DFT results

When the L10 CoPt (110) surface [P4/mmm, tetragonal] (3.8-Å-thick slab) is calculated with PBE, the electron work function is 5.13 eV. We ran PBEsol on the NiAs-type VP (10-10) surface [P6_3/mmc, hexagonal] (8.0-Å-thick slab) and found that its electron work function is 4.83 eV.